| Formula | Symmetry | Functional | Remark | Result |
|---|---|---|---|---|
| Rb₂Mo₃O₁₀ (rubidium trimolybdate) | C2/c | r2SCAN meta-GGA | - | Bader volume averaged over Rb sites 26.5 Å^3; Bader volume averaged over Mo sites 10.0 Å^3; Bader volume averaged over O sites 17.6 Å^3 |
| Ti-Pd-Zn compound Ti₂PdZn | I4/mmm | r2SCAN meta-GGA | - | volume dependence of the magnetic moment, ∂ln m/∂ln V 0.94; bulk modulus 133 GPa |
| PbSeBr6 | R-3 | r2SCAN+rVV10 | - | E_f -0.42 eV per atom |
| Sb₂Sc₅Si₂ | Cmce | r2SCAN meta-GGA | - | Fermi-level density of states g(E_F) in the presence of SOC 0.72 per eV per atom |
| C6H9NO7S | P-1 | r2SCAN+rVV10 | - | energy above hull (E_hull) 294 meV atom⁻¹; cohesive energy 4.51 eV per atom; D_calc 1.64 g cm⁻³ |
| LaYMg14 | Amm2 | r2SCAN meta-GGA | - | EFG tensor eigenvalue V_zz for La 5.61 ×10²¹ V/m²; EFG asymmetry (La) 0.38; modulus of the lanthanum nuclear quadrupole coupling e²Qq/h 27.9 MHz; highest La NQR frequency 5.89 MHz; EFG tensor eigenvalue V_zz for Y -2.77 ×10²¹ V/m²; EFG asymmetry (Y) 0.19 |
| Gd₂PdSi₃ (gadolinium palladium silicide) | P6/mmm | r2SCAN meta-GGA | - | E_f -0.93 eV per atom |
| F₄NO₃RbTe | P1̄ | r2SCAN meta-GGA | - | band gap E_g neglecting spin-orbit coupling (r2SCAN) 4.11 eV |
| Ca-Ni-Rh-Ga compound CaNiRhGa₂ | I4̄m2 | r2SCAN meta-GGA | - | bare plasma frequency ω_pl 4.65 eV; rms Fermi velocity ⟨v_F²⟩^(1/2) 6.06 ×10⁵ m/s; figure of merit ρ_0λ 14.4 ×10⁻¹⁶ Ω m²; lowest plasma frequency ω_p 4.28 eV; highest plasma frequency ω_p in any direction 5.33 eV; product of resistivity and electron mean free path along the most favourable axis 11.8 ×10⁻¹⁶ Ω m² |
| ordered Zr₀.₅Ti₀.₅Sb₀.₅As₀.₅ | P6̄m2 | r2SCAN meta-GGA | metallic, and in good metals electrons carry most of the heat | B/G 1.72; compressional wave velocity 5.45 km/s; transverse wave speed c_T 3.12 km/s; mean acoustic wave velocity 3.46 km/s; Debye temperature 375 K; minimum lattice thermal conductivity κ_min 0.86 W/m-K |
| CsIn3O5 | Pnma | r2SCAN meta-GGA | - | ΔE(VB1–VB2) 0.00 eV |
| La-Ni compound La₃Ni₄ | Cmcm | r2SCAN meta-GGA | - | bare plasma frequency ω_pl 2.39 eV; rms Fermi velocity ⟨v_F²⟩^(1/2) 2.53 ×10⁵ m/s; figure of merit ρ_0λ 23.6 ×10⁻¹⁶ Ω m²; lowest plasma frequency ω_p 1.94 eV; highest plasma frequency ω_p in any direction 2.65 eV; product of resistivity and electron mean free path along the most favourable axis 20.3 ×10⁻¹⁶ Ω m² |
| TlIrOsO6 | Imma | r2SCAN meta-GGA | - | Fermi-level density of states g(E_F) in the presence of SOC 0.51 per eV per atom |
| K₃SbTb₂Te₆ | C2/m | r2SCAN+rVV10 | - | ΔE(VB1–VB2) 0.11 eV |
| Br₆HgRb₂Se | I4/mmm | HSE06 hybrid DFT | - | computed E_g (direct) 1.87 eV; computed SOC-corrected band gap 1.78 eV; computed minimum vertical band gap in the presence of SOC 1.89 eV |
| Ba-Au-Ga-Al compound Ba₂Au₃Ga₄Al | P4̄m2 | r2SCAN meta-GGA | - | bare plasma frequency ω_pl 4.44 eV; rms Fermi velocity ⟨v_F²⟩^(1/2) 6.03 ×10⁵ m/s; figure of merit ρ_0λ 15.9 ×10⁻¹⁶ Ω m²; lowest plasma frequency ω_p 3.13 eV; highest plasma frequency ω_p in any direction 4.96 eV; product of resistivity and electron mean free path along the most favourable axis 12.4 ×10⁻¹⁶ Ω m² |